First-principles data

At the r²SCAN+rVV10 level, CdAlSbPo (R3m, rhombohedral) shows a minimum Al–Sb interatomic distance of 2.71 Å, a minimum Al–Po interatomic distance of 2.74 Å and a minimum Cd–Sb interatomic distance of 2.77 Å. According to r²SCAN+U, Na2MnF4 (Pbam) has a minimum Mn–F interatomic distance of 2.08 Å and a minimum Na–F interatomic distance of 2.28 Å. According to r²SCAN+rVV10, Tl2SnTeO6 (P-31c, trigonal) has a minimum Te–O interatomic distance of 1.94 Å, a minimum Sn–O interatomic distance of 2.07 Å and a minimum Tl–O interatomic distance of 2.53 Å. At the DFT-r2SCAN level, CaZnIn5 (P4/mmm, tetragonal) shows a minimum Zn–In interatomic distance of 2.86 Å, a smallest indium–indium separation d_min of 3.09 Å and a minimum Ca–In interatomic distance of 3.28 Å. At the DFT-r2SCAN level, Sc6TeSe2S3 (C2/m, monoclinic) shows a minimum Sc–S interatomic distance of 2.52 Å, a minimum Sc–Se interatomic distance of 2.80 Å and a minimum Sc–Te interatomic distance of 2.91 Å. At the r²SCAN+rVV10 level, Tl2BiGaI6 (R3, rhombohedral) shows a minimum Bi–I interatomic distance of 3.08 Å, a minimum Ga–I interatomic distance of 3.10 Å and a minimum Tl–I interatomic distance of 3.51 Å. At the DFT-r2SCAN level, Rh6AuIn5 (Cmmm) shows a minimum Rh–In interatomic distance of 2.73 Å and a minimum Rh–Au interatomic distance of 2.80 Å. At the DFT-r2SCAN level, AgSbF4 (I41md, tetragonal) shows a minimum Sb–F interatomic distance of 1.97 Å and a minimum Ag–F interatomic distance of 2.39 Å. According to DFT-r2SCAN, Y3Mg3PtCu2 (P-62m, hexagonal) has a minimum Mg–Pt interatomic distance of 2.73 Å, a minimum Mg–Cu interatomic distance of 2.84 Å and a minimum Y–Pt interatomic distance of 3.00 Å. At the r²SCAN+U level, Cu2O(SeO4) (C2/m, monoclinic) shows a minimum Se–O interatomic distance of 1.63 Å and a minimum Cu–O interatomic distance of 1.91 Å. At the DFT-r2SCAN level, ordered Pd3In1.5Ga0.5 (P21/m, monoclinic) shows a minimum Pd–Ga interatomic distance of 2.51 Å, a minimum Pd–In interatomic distance of 2.66 Å and a smallest palladium–palladium separation d_min of 2.79 Å. At the DFT-r2SCAN level, RaGeTeO6 (P-6c2, hexagonal) shows a minimum Ge–O interatomic distance of 1.91 Å, a minimum Te–O interatomic distance of 1.94 Å and a minimum Ra–O interatomic distance of 2.77 Å. At the r²SCAN+rVV10 level, Cs2SrBr3Cl (Immm) shows a minimum Sr–Cl interatomic distance of 2.79 Å, a minimum Sr–Br interatomic distance of 2.92 Å and a minimum Cs–Br interatomic distance of 3.52 Å. According to r²SCAN+rVV10, FrBaPSe4 (P21/m) has a minimum P–Se interatomic distance of 2.18 Å, a minimum Ba–Se interatomic distance of 3.25 Å and a minimum Fr–Se interatomic distance of 3.69 Å. According to r²SCAN+rVV10, Sr2AgBr5 (C2/c, monoclinic) has a minimum Ag–Br interatomic distance of 2.80 Å and a minimum Sr–Br interatomic distance of 3.05 Å. At the DFT-r2SCAN level, LuIrZn4 (F-43m) shows a smallest zinc–zinc separation d_min of 2.49 Å, a minimum Ir–Zn interatomic distance of 2.93 Å and a minimum Lu–Zn interatomic distance of 2.94 Å. At the r²SCAN+rVV10 level, SbSe2 (P-3m1) shows a minimum Sb–Se interatomic distance of 2.78 Å. According to r²SCAN+rVV10, MgCrO4·5H2O (P-1) has a minimum O–H interatomic distance of 0.97 Å, a minimum Cr–O interatomic distance of 1.63 Å and a minimum Mg–O interatomic distance of 2.02 Å. At the DFT-r2SCAN level, BaNi3Ge2 (C2/m, monoclinic) shows a minimum Ni–Ge interatomic distance of 2.28 Å and a minimum Ba–Ge interatomic distance of 3.34 Å. According to DFT-r2SCAN, MnPt12Zn3 (P4/mmm) has a minimum Pt–Zn interatomic distance of 2.74 Å, a smallest platinum–platinum separation d_min of 2.75 Å and a minimum Mn–Pt interatomic distance of 2.76 Å. According to DFT-r2SCAN, Sc6FeSn2 (P-62m, hexagonal) has a minimum Sc–Fe interatomic distance of 2.69 Å and a minimum Sc–Sn interatomic distance of 3.00 Å. According to DFT-r2SCAN, Ni3Ga2 (R-3m, rhombohedral) has a minimum Ni–Ga interatomic distance of 2.41 Å. At the DFT-r2SCAN level, ordered Hf0.5Ti0.5Fe (P4/mmm, tetragonal) shows a minimum Ti–Fe interatomic distance of 2.58 Å and a minimum Hf–Fe interatomic distance of 2.68 Å. According to DFT-r2SCAN, Ca3Si2As4 (C2/c, monoclinic) has a minimum Si–As interatomic distance of 2.31 Å and a minimum Ca–As interatomic distance of 2.97 Å. At the DFT-r2SCAN level, Mg2Ir6B (Fm-3m, cubic) shows a minimum Ir–B interatomic distance of 2.07 Å and a minimum Mg–Ir interatomic distance of 2.81 Å. At the DFT-r2SCAN level, Cs2Pb(OH)6 (R-3, rhombohedral) shows a minimum O–H interatomic distance of 0.97 Å, a minimum Pb–O interatomic distance of 2.20 Å and a minimum Cs–O interatomic distance of 3.03 Å. According to r²SCAN+U, Rb2LiPuF6 (Fm-3m, cubic) has a minimum Li–F interatomic distance of 2.07 Å, a minimum Pu–F interatomic distance of 2.28 Å and a minimum Rb–F interatomic distance of 3.08 Å. At the r²SCAN+U+rVV10 level, CsCdCo2Cl8 (P-1) shows a minimum Co–Cl interatomic distance of 2.21 Å, a minimum Cd–Cl interatomic distance of 2.61 Å and a minimum Cs–Cl interatomic distance of 3.60 Å. At the DFT-r2SCAN level, HfNbNi14 (P4/mmm, tetragonal) shows a smallest nickel–nickel separation d_min of 2.45 Å, a minimum Hf–Ni interatomic distance of 2.54 Å and a minimum Nb–Ni interatomic distance of 2.54 Å. At the DFT-r2SCAN level, Li3Ca2USe6 (C2/m) shows a minimum Li–Se interatomic distance of 2.72 Å, a minimum U–Se interatomic distance of 2.76 Å and a minimum Ca–Se interatomic distance of 2.92 Å. At the DFT-r2SCAN level, LaMn2Al9 (P6/mmm, hexagonal) shows a minimum Mn–Al interatomic distance of 2.32 Å and a minimum La–Al interatomic distance of 3.50 Å. According to DFT-r2SCAN, ordered CaPtIn0.5Ga1.5 (Cm, monoclinic) has a minimum Pt–Ga interatomic distance of 2.59 Å, a minimum Pt–In interatomic distance of 2.74 Å and a minimum Ca–Pt interatomic distance of 2.88 Å.